HSE06 + spin-orbit coupling predicts that positive charge carriers (holes) in Zn₃InGaO₆ in R3m has a thermopower S with 1e+18 carriers/cm³ at 900 K of 745 uV/K, a thermopower S with 1e+19 carriers/cm³ at 900 K of 547 uV/K, a thermopower S with 1e+20 carriers/cm³ at 900 K of 349 uV/K and a thermopower S with 1e+21 carriers/cm³ at 900 K of 162 uV/K.
PBEsol+U gives BaMnAsF in P4/nmm an ωLO,max of 337 1/cm.
r2SCAN meta-GGA gives Nb3Al2N in P4132 a root-mean-square displacement of Nb along one axis at 0 K of 0.032 Å, a root-mean-square displacement of Al along one axis at 0 K of 0.047 Å and a root-mean-square displacement of N along one axis at 0 K of 0.051 Å.
r2SCAN meta-GGA gives Rb₂MgFeH₆ in P3̄m1 a max. phonon frequency of 1563 1/cm, a mean phonon frequency of 684 1/cm, a θD (from mean phonon frequency) of 1311 K, a largest phonon band gap of 291 1/cm, a ZPE of 127.1 meV atom⁻¹ and a cv at 298 K of 0.503 J/(g K).
r2SCAN meta-GGA gives Ni₃N in P6₃22 a V/N of 9.6 Å^3/atom.
r2SCAN meta-GGA gives Mg₂SnO₄ in Pbam (300 K) a median heat-carrier MFP of 26 nm, a median group velocity of heat-carrying phonons of 4.1 km s⁻¹ and a median τ of heat-carrying phonons of 6.4 ps.
r2SCAN+rVV10 and r2SCAN gives zinc-blende MgTe a strongest infrared line wavenumber of 242 1/cm, an intensity of the strongest infrared line of 520 km/mol, a combined IR intensity of all vibrational modes of 520 km/mol and an ωLO,max of 292 1/cm. Measurements on MgTe (phase not stated) find a zone-centre LO phonon of 292 cm⁻¹ (300 K, Raman spectroscopy).
r2SCAN+rVV10 and r2SCAN predicts that InAlSnF₆ in Cm has a largest thin-film piezoelectric coefficient e31,f of 0.43 C m⁻² and a maximum piezoelectric energy-harvesting figure of merit (FOM) of 1.7 GPa.
r2SCAN + spin-orbit coupling gives Ag₂PdP₂O₇ in C2/c (remark: The undoped crystal's own electrons and holes change the coefficient by 10 μV/K or more up to 10¹⁸ per cm³ at 900 K, and the second set's often at heavier doping and lower temperature too. Those values hang on the gap, and on giving electrons and holes the same relaxation time. r2SCAN usually makes a gap too narrow. HSE06 gives these bands a gap of 3.13 eV) a S (undoped, τ ∝ 1/DOS, 900 K) of -422 uV/K.
r2SCAN meta-GGA gives L12 NbZn₃ a root-mean-square displacement of Nb along one axis at 298 K of 0.059 Å and a root-mean-square displacement of Zn along one axis at 298 K of 0.078 Å.
r2SCAN meta-GGA gives Rb₃P₆N₁₁ in P4₁32 an average on-site harmonic force constant for rubidium of 38 N/m, an average on-site harmonic force constant for phosphorus of 786 N/m and an average on-site harmonic force constant for nitrogen of 452 N/m.
r2SCAN+rVV10 predicts that SnSe2 in R-3m (at 300 K) has a median vg of heat-carrying phonons along the κ_max direction of 2.0 km s⁻¹ and a median lifetime of heat-carrying phonons along the direction of highest thermal conductivity of 9.6 ps.